SiHF$_2$ adspecies on the Si termination of Mo$_5$Si$_3$(110) by optB88-vdW//rev-vdW-DF2 (remark: the same calculation in rev-vdW-DF2 missed its lab check) → formation energy (against HF(g), SiH4(g) and H2(g)) -3.88 eV
an As vacancy near the interface of Al2O3 on In0.5Ga0.5As(110), 5.0 Å into the In0.5Ga0.5As from interface 1, the upper (110) face of In0.5Ga0.5As against Al2O3, at a site bonded to 2 Ga + 2 In, Fermi level at the VBM of In0.5Ga0.5As, against grey As by r²SCAN (remark: one site in one model; includes a wider rearrangement of the stack; not checked against measurements) → formation energy (charge +1) 2.44 eV, formation energy (charge -1) 2.98 eV
O vacancy near the interface of SiO$_2$ on the polar faces of 4H-SiC, position 1.7 Å inside a-SiO$_2$ from interface 2, SiO$_2$ on the (000$\bar{1}$) C face of 4H-SiC, site with 2 Si bonds, Fermi level at the VBM of 4H-SiC, chemical potential set by O$_2$ molecules by HSE (remark: one site in one model; involves a charge that breaks a bond of the interface's own; not checked against measurements) → formation energy (charge -1) 8.34 eV, formation energy (charge -2) 11.73 eV
C2H5 adsorbed on Ir(111) precovered with 3.1 acac per nm², 1.61 nm² cell, acac: acetylacetonate by RPBE//rev-vdW-DF2 (remark: the same calculation in rev-vdW-DF2 missed its lab check on clean surfaces; the layer rearranges into a higher form than its reference, and a lower one may exist; the layer has a lower arrangement that the search missed; the search may have missed a lower arrangement of the layer) → formation energy (against CH4(g) and H2(g)) 2.93 eV